First-principles data

## a-InGaZnO (In:Ga:Zn = 5:1:6), In atom (bonded to 5 O; 3.73 Å from the defect) at an O vacancy holding two H (charge +2; as one H on metal and a hydroxyl; the missing O was bonded to 4 Zn; nearest metals Zn at 1.9 Å, Zn at 1.9 Å, Zn at 2.0 Å, Zn at 2.0 Å and Ga at 3.6 Å)
LAK on r2SCAN geometries results
remark: such values missed their lab check, which had only other elements; a learned potential made the glass
¹¹⁵In nuclear quadrupole coupling constant (C_Q): -255 MHz